1. Ti4Ni15Ga [No. 123]: DFT-r2SCAN number of 4p electrons per gallium atom in filled states 2.6, normalized first moment of the occupied Ga 4p projected density of states about E_F -4.31 eV
2. Sr3Au7Ge4 [No. 44]: DFT-r2SCAN number of 5d electrons per gold atom in filled states 9.7, normalized first moment of the occupied Au 5d projected density of states about E_F -4.70 eV, number of 4s electrons per germanium atom in filled states 1.6, normalized first moment of the occupied Ge 4s projected density of states about E_F -8.53 eV, number of 4p electrons per germanium atom in filled states 3.2, normalized first moment of the occupied Ge 4p projected density of states about E_F -3.19 eV
3. Ti2Rh3Ir3 [No. 6]: DFT-r2SCAN number of 3d electrons per titanium atom in filled states 2.8, normalized first moment of the occupied Ti 3d projected density of states about E_F -2.49 eV, number of 4d electrons per rhodium atom in filled states 8.2, normalized first moment of the occupied Rh 4d projected density of states about E_F -3.02 eV, number of 5d electrons per iridium atom in filled states 7.9, normalized first moment of the occupied Ir 5d projected density of states about E_F -3.31 eV
4. Ti6C3ON2 [No. 12]: DFT-r2SCAN number of 2p electrons per nitrogen atom in filled states 4.2, normalized first moment of the occupied N 2p projected density of states about E_F -5.10 eV
5. Ni3Cu4Zn [No. 12]: DFT-r2SCAN number of 3d electrons per nickel atom in filled states 8.9, normalized first moment of the occupied Ni 3d projected density of states about E_F -1.65 eV, number of 3d electrons per copper atom in filled states 9.8, normalized first moment of the occupied Cu 3d projected density of states about E_F -3.04 eV, number of 3d electrons per zinc atom in filled states 10, normalized first moment of the occupied Zn 3d projected density of states about E_F -7.62 eV
6. LaAmO4 [No. 166]: DFT-r2SCAN number of 5d electrons per lanthanum atom in filled states 1.1, normalized first moment of the occupied La 5d projected density of states about E_F -3.28 eV, number of 4f electrons per lanthanum atom in filled states 0.2, normalized first moment of the occupied La 4f projected density of states about E_F -2.19 eV, number of 6d electrons per americium atom in filled states 1.3, normalized first moment of the occupied Am 6d projected density of states about E_F -3.74 eV
7. Ni6CuGa3 [No. 11]: DFT-r2SCAN number of 4p electrons per gallium atom in filled states 2.5, normalized first moment of the occupied Ga 4p projected density of states about E_F -4.48 eV
8. C14H18ClCuN4S2 [No. 2]: r²SCAN+rVV10 number of 2p electrons per nitrogen atom in filled states 3.6, barycentre of the filled part of the N 2p band referenced to the valence band edge E_v -6.29 eV, number of 1s electrons per hydrogen atom in filled states 0.6, barycentre of the filled part of the H 1s band referenced to the valence band edge E_v -7.10 eV, number of 3d electrons per copper atom in filled states 9.7, barycentre of the filled part of the Cu 3d band referenced to the valence band edge E_v -1.02 eV
9. ScZn4Ga2 [No. 65]: DFT-r2SCAN number of 4p electrons per gallium atom in filled states 3.1, normalized first moment of the occupied Ga 4p projected density of states about E_F -3.58 eV
10. HfIrPtZn [No. 216]: DFT-r2SCAN number of 5d electrons per hafnium atom in filled states 3.1, normalized first moment of the occupied Hf 5d projected density of states about E_F -3.78 eV, number of 5d electrons per iridium atom in filled states 8.2, normalized first moment of the occupied Ir 5d projected density of states about E_F -3.08 eV, number of 5d electrons per platinum atom in filled states 9.0, normalized first moment of the occupied Pt 5d projected density of states about E_F -4.15 eV
11. Sc4Cu3In [No. 166]: DFT-r2SCAN number of 5p electrons per indium atom in filled states 3.0, normalized first moment of the occupied In 5p projected density of states about E_F -2.30 eV
12. La2Y3Sn4 [No. 14]: DFT-r2SCAN number of 5d electrons per lanthanum atom in filled states 2.0, normalized first moment of the occupied La 5d projected density of states about E_F -1.74 eV, number of 4f electrons per lanthanum atom in filled states 0.1, normalized first moment of the occupied La 4f projected density of states about E_F -1.15 eV, number of 4d electrons per yttrium atom in filled states 2.0, normalized first moment of the occupied Y 4d projected density of states about E_F -1.78 eV
13. C6H4Cl2CuN2 [No. 14]: r²SCAN+rVV10 number of 3d electrons per copper atom in filled states 9.3, barycentre of the filled part of the Cu 3d band referenced to the valence band edge E_v -2.15 eV, number of 2p electrons per carbon atom in filled states 2.6, barycentre of the filled part of the C 2p band referenced to the valence band edge E_v -5.30 eV, number of 2p electrons per nitrogen atom in filled states 3.3, barycentre of the filled part of the N 2p band referenced to the valence band edge E_v -3.99 eV
14. CaLaPt8B2 [No. 191]: DFT-r2SCAN number of 5d electrons per lanthanum atom in filled states 2.0, normalized first moment of the occupied La 5d projected density of states about E_F -3.02 eV, number of 4f electrons per lanthanum atom in filled states 0.2, normalized first moment of the occupied La 4f projected density of states about E_F -1.97 eV, number of 5d electrons per platinum atom in filled states 9.0, normalized first moment of the occupied Pt 5d projected density of states about E_F -3.48 eV
15. Gd2Ti3Ge4 [No. 62]: DFT-r2SCAN number of 4s electrons per germanium atom in filled states 1.3, normalized first moment of the occupied Ge 4s projected density of states about E_F -8.74 eV, number of 4p electrons per germanium atom in filled states 3.1, normalized first moment of the occupied Ge 4p projected density of states about E_F -2.65 eV
16. Y5Ga2Bi [No. 140]: DFT-r2SCAN number of 4d electrons per yttrium atom in filled states 2.0, normalized first moment of the occupied Y 4d projected density of states about E_F -1.72 eV, number of 4s electrons per gallium atom in filled states 1.2, normalized first moment of the occupied Ga 4s projected density of states about E_F -6.29 eV, number of 4p electrons per gallium atom in filled states 2.5, normalized first moment of the occupied Ga 4p projected density of states about E_F -1.65 eV
17. C17H11BCl2F2N2O2 [P-1]: r²SCAN+rVV10 number of 2p electrons per carbon atom in filled states 2.7, barycentre of the filled part of the C 2p band referenced to the valence band edge E_v -5.23 eV, number of 1s electrons per hydrogen atom in filled states 0.7, barycentre of the filled part of the H 1s band referenced to the valence band edge E_v -6.21 eV, number of 2p electrons per boron atom in filled states 1.1, barycentre of the filled part of the B 2p band referenced to the valence band edge E_v -7.01 eV
18. ScPd6Zn3 [P21/m]: DFT-r2SCAN number of 3d electrons per scandium atom in filled states 1.7, normalized first moment of the occupied Sc 3d projected density of states about E_F -2.77 eV, number of 4d electrons per palladium atom in filled states 9.5, normalized first moment of the occupied Pd 4d projected density of states about E_F -3.09 eV, number of 3d electrons per zinc atom in filled states 10, normalized first moment of the occupied Zn 3d projected density of states about E_F -7.30 eV
19. ScHfC [No. 59]: DFT-r2SCAN number of 3d electrons per scandium atom in filled states 1.7, normalized first moment of the occupied Sc 3d projected density of states about E_F -1.51 eV, number of 5d electrons per hafnium atom in filled states 2.9, number of 2p electrons per carbon atom in filled states 3.4, normalized first moment of the occupied C 2p projected density of states about E_F -3.06 eV
20. Cu4Zn [No. 87]: DFT-r2SCAN number of 3d electrons per copper atom in filled states 9.8, normalized first moment of the occupied Cu 3d projected density of states about E_F -3.17 eV, number of 3d electrons per zinc atom in filled states 10, normalized first moment of the occupied Zn 3d projected density of states about E_F -7.72 eV
21. CeSc2Br6 [No. 12]: r²SCAN+rVV10 number of 4p electrons per bromine atom in filled states 5.3, barycentre of the filled part of the Br 4p band referenced to the valence band edge E_v -4.87 eV
22. NiPu2ZrS5 [Cmc21]: DFT-r2SCAN number of 3d electrons per nickel atom in filled states 8.8, normalized first moment of the occupied Ni 3d projected density of states about E_F -1.87 eV, number of 6d electrons per plutonium atom in filled states 2.1, number of 5f electrons per plutonium atom in filled states 5.4, normalized first moment of the occupied Pu 5f projected density of states about E_F -1.03 eV, number of 4d electrons per zirconium atom in filled states 2.8
23. Na2Cr2O7 [No. 2]: DFT-r2SCAN number of 3d electrons per chromium atom in filled states 3.9, barycentre of the filled part of the Cr 3d band referenced to the valence band edge E_v -3.53 eV, number of 2p electrons per oxygen atom in filled states 4.7, barycentre of the filled part of the O 2p band referenced to the valence band edge E_v -2.00 eV
24. NaLi3MnN3 [No. 148]: DFT-r2SCAN number of 3d electrons per manganese atom in filled states 5.2, normalized first moment of the occupied Mn 3d projected density of states about E_F -4.28 eV, number of 2p electrons per nitrogen atom in filled states 4.4, normalized first moment of the occupied N 2p projected density of states about E_F -3.55 eV
25. CaLa2Sn [No. 123]: DFT-r2SCAN number of 5p electrons per tin atom in filled states 3.3, normalized first moment of the occupied Sn 5p projected density of states about E_F -1.90 eV
26. Rb4Bi3SbSe8 [No. 166]: r²SCAN+rVV10 number of 4p electrons per rubidium atom in filled states 6.0, barycentre of the filled part of the Rb 4p band referenced to the valence band edge E_v -10.92 eV, number of 6s electrons per bismuth atom in filled states 2.0, barycentre of the filled part of the Bi 6s band referenced to the valence band edge E_v -10.00 eV, number of 6p electrons per bismuth atom in filled states 2.3, number of 5s electrons per antimony atom in filled states 2.0
27. TiCu6Zn [No. 12]: DFT-r2SCAN number of 3d electrons per titanium atom in filled states 3.1, normalized first moment of the occupied Ti 3d projected density of states about E_F -2.25 eV, number of 3d electrons per copper atom in filled states 9.7, normalized first moment of the occupied Cu 3d projected density of states about E_F -3.36 eV, number of 3d electrons per zinc atom in filled states 10, normalized first moment of the occupied Zn 3d projected density of states about E_F -7.62 eV
28. CsBiCr2O8 [No. 147]: DFT-r2SCAN number of 3d electrons per chromium atom in filled states 3.9, barycentre of the filled part of the Cr 3d band referenced to the valence band edge E_v -3.91 eV, number of 2p electrons per oxygen atom in filled states 4.7, barycentre of the filled part of the O 2p band referenced to the valence band edge E_v -2.41 eV
29. Ba2FeRhO6 [No. 225]: r²SCAN+U number of 2p electrons per oxygen atom in filled states 5.1, normalized first moment of the occupied O 2p projected density of states about E_F -2.81 eV
30. BaPbCr2O8 [No. 12]: DFT-r2SCAN number of 5p electrons per barium atom in filled states 5.9, barycentre of the filled part of the Ba 5p band referenced to the valence band edge E_v -10.49 eV, number of 6s electrons per lead atom in filled states 1.8, barycentre of the filled part of the Pb 6s band referenced to the valence band edge E_v -4.84 eV, number of 6p electrons per lead atom in filled states 0.7, barycentre of the filled part of the Pb 6p band referenced to the valence band edge E_v -3.51 eV
31. TlPrP2Se6 [No. 14]: r²SCAN+rVV10 number of 6s electrons per thallium atom in filled states 2.0, barycentre of the filled part of the Tl 6s band referenced to the valence band edge E_v -3.94 eV, number of 6p electrons per thallium atom in filled states 0.9, number of 5d electrons per praseodymium atom in filled states 1.8, number of 3p electrons per phosphorus atom in filled states 3.0, number of 4p electrons per selenium atom in filled states 4.4
32. AuSn5Te4 [No. 139]: r²SCAN+rVV10 number of 5d electrons per gold atom in filled states 9.7, normalized first moment of the occupied Au 5d projected density of states about E_F -4.59 eV, number of 5s electrons per tin atom in filled states 1.8, normalized first moment of the occupied Sn 5s projected density of states about E_F -6.58 eV, number of 5p electrons per tin atom in filled states 2.1, number of 5s electrons per tellurium atom in filled states 1.8